DFT results

hybrid DFT (HSE06) run on Tl2HfF6 [P-3m1] finished: calculated band gap = 6.04 eV
DFT (r2SCAN) run on orthorhombic AgCrMnO4 [Imma, #74] finished: calculated least direct gap = 0.74 eV
hybrid DFT (HSE06) run on rhombohedral AsS3Tl3 [R3m, #160] finished: calculated least direct gap = 1.50 eV
DFT (r2SCAN) run on tetragonal CdCu2O2 [P41212, #92] finished: energy of formation = -0.76 eV/atom
DFT (r2SCAN) run on orthorhombic K2SiO3 (potassium metasilicate) [Cmcm, #63] finished: density = 2.59 g/cm³, energy above competing phases = 15 meV/atom, cohesive energy = 5.00 eV/atom; vs expt.: K2SiO3 (orthorhombic): density = 2.417 g/cm³
DFT (r2SCAN) run on cubic KPb3 [Pm-3m, #221] finished: ratio of the density of states at the Fermi level to its mean on the fuller side = 1.23, mean density of states on the fuller side = 0.61 per eV per atom
DFT (PBE) run on orthorhombic CsSrI3 (cesium strontium iodide) [Cmcm, #63] finished: volume = 50.2 Å³/atom
DFT (r2SCAN) run on orthorhombic Ge4Ir4Lu3 [Immm, #71] finished: energy of formation = -0.84 eV/atom
r²SCAN with spin-orbit coupling in second variation run on Tl2CuFeF6 [I4/mmm] finished: anisotropy constant K in r2SCAN = 1.21 MJ/m³, anisotropy energy per magnetic atom in r2SCAN = 1.123 meV, orbital moment of the most magnetic atom in r2SCAN = 0.045 μB
r²SCAN+rVV10 run on RbCaLuSe3 [P21/m] finished: density = 5.29 g/cm³, cohesive energy = 4.68 eV/atom
r²SCAN+U run on KNi2F7 [Imma] finished: density = 3.60 g/cm³, energy above competing phases = 36 meV/atom
DFT (r2SCAN) run on triclinic CuGe2MgMn4O12 [P1, #1] finished: volume = 9.9 Å³/atom
r²SCAN+rVV10 run on AcRhTe [P213] finished: energy of formation = -1.15 eV/atom
DFT (r2SCAN) run on monoclinic AgMnO2 [C2/m, #12] finished: net moment = 0.00 μB/atom
DFT (PBE) run on orthorhombic F5OPbV [Ima2, #46] finished: net moment = 0.00 μB/atom
hybrid DFT (HSE06) run on tetragonal AgAs2ClCs2Sn [I-4m2, #119] finished: calculated band gap = 0.00 eV